{"compound": "Al4Si2SeS", "space_group": "I-4, tetragonal", "method": "DFT-LDA", "bulk modulus K [GPa]": 68}
{"compound": "Cs2Cu2Cd2Se3S", "space_group": "Cm, monoclinic", "method": "HSE06 hybrid DFT", "bulk modulus K [GPa]": 18}
{"compound": "Ba2CaAl2P4", "space_group": "C2/m, monoclinic", "method": "DFT (PBEsol)", "bulk modulus K [GPa]": 51}
{"compound": "Li2BeSi", "space_group": "Imm2, orthorhombic", "method": "r2SCAN meta-GGA", "bulk modulus K [GPa]": 66}
{"compound": "LaNiAgSi2", "space_group": "P4/nmm", "method": "PET-OMat-S (machine-learned potential)", "bulk modulus K [GPa]": 107}
{"compound": "VMoF6", "space_group": "R-3, rhombohedral", "method": "PET-OMat-S (machine-learned potential)", "bulk modulus K [GPa]": 14}
{"compound": "La3NOS2", "space_group": "C2/m, monoclinic", "method": "MACE-MPA-0 (machine-learned potential)", "bulk modulus K [GPa]": 69}
{"compound": "Cs2GeCl4Br2", "space_group": "I4/mmm, tetragonal", "method": "DFT (PBEsol)", "bulk modulus K [GPa]": 12}
{"compound": "CdSn3At8", "space_group": "Pm, monoclinic", "method": "rVV10", "bulk modulus K [GPa]": 18}
{"compound": "Sr4SSe3", "space_group": "P2/c", "method": "PET-OMat-S (machine-learned potential)", "bulk modulus K [GPa]": 42}
{"compound": "Co2Cu5", "space_group": "Immm, orthorhombic", "method": "DFT (PBEsol)", "bulk modulus K [GPa]": 183}
{"compound": "In2GaAl2As5", "space_group": "C2, monoclinic", "method": "DFT (PBEsol)", "bulk modulus K [GPa]": 65}
{"compound": "Ba2Sc2Cu2Te3Se3", "space_group": "Cm, monoclinic", "method": "MACE-MPA-0 (machine-learned potential)", "bulk modulus K [GPa]": 38}
{"compound": "MgTiTa", "space_group": "P4/nmm", "method": "vdW-DF3-opt1", "bulk modulus K [GPa]": 82}
{"compound": "ScNi2Ag", "space_group": "P4/mmm, tetragonal", "method": "DFT (PBEsol)", "bulk modulus K [GPa]": 147}
{"compound": "ZrTiV2N4", "space_group": "R-3m", "method": "SevenNet-0 (machine-learned potential)", "bulk modulus K [GPa]": 247}
{"compound": "Zr4BTe4", "space_group": "C2/m, monoclinic", "method": "PET-OMAD-S (machine-learned potential)", "bulk modulus K [GPa]": 58}
{"compound": "AgIrAu10", "space_group": "P-1, triclinic", "method": "DFT (PBEsol)", "bulk modulus K [GPa]": 180}
{"compound": "LaAlGe2", "space_group": "P-3m1, trigonal", "method": "DFT (PBEsol)", "bulk modulus K [GPa]": 73}
{"compound": "La5Ga4Al", "space_group": "P4/mmm", "method": "MACE-MPA-0 (machine-learned potential)", "bulk modulus K [GPa]": 51}
{"compound": "AgCu2", "space_group": "P3_112, trigonal", "method": "EAM (force field)", "bulk modulus K [GPa]": 138}
{"compound": "YPd7Si2", "space_group": "I4/mmm", "method": "DFT (PBEsol)", "bulk modulus K [GPa]": 167}
{"compound": "ZrNbCN", "space_group": "P3m1, trigonal", "method": "DFT (PBEsol)", "bulk modulus K [GPa]": 273}
{"compound": "Al2CS", "space_group": "I-42d", "method": "PET-OMat-S+D3(BJ) (machine-learned potential)", "bulk modulus K [GPa]": 118}
{"compound": "KScTeS", "space_group": "C2/m, monoclinic", "method": "MACE-MPA-0 (machine-learned potential)", "remark": "doubtful: the cells may differ in a second way, such as a distortion that only some of them made, so their differences needn't come from the stated change", "bulk modulus K [GPa]": 31}
{"compound": "Sc3Cu4Si2", "space_group": "P-62m", "method": "DFT (PBEsol)", "bulk modulus K [GPa]": 122}
{"compound": "In6AsSb5", "space_group": "Amm2, orthorhombic", "method": "MACE-MPA-0 (machine-learned potential)", "remark": "doubtful: it relaxed to a cell whose proportions differ from the given one's by over 8%", "bulk modulus K [GPa]": 35}
{"compound": "Hf5Si4", "space_group": "P6_3/mcm, hexagonal", "method": "DFT (PBEsol)", "bulk modulus K [GPa]": 150}
{"compound": "SrScCuTe3", "space_group": "Cmcm, orthorhombic", "method": "DFT (PBEsol)", "bulk modulus K [GPa]": 46}
{"compound": "La3NbO7", "space_group": "C222_1, orthorhombic", "method": "DFT (PBEsol)", "bulk modulus K [GPa]": 111}
{"compound": "V2FeNi3Zn6", "space_group": "I4mm, tetragonal", "method": "SevenNet-l3i5 (machine-learned potential)", "bulk modulus K [GPa]": 146}
{"compound": "Pb6STe2Se3", "space_group": "C2/m, monoclinic", "method": "MACE-MPA-0 (machine-learned potential)", "bulk modulus K [GPa]": 42}